Calculated properties

formula; symmetry; theory; B0 [GPa]
B2SbAs; P-4m2, #115; AM05; 119
TaNbCN; P3m1, #156; PET-OMAD-S (machine-learned potential); 306
ScAlSb2; R3m; DFT (PBE); 43
PtNiAl3; P3m1, #156; DFT (PBE); 139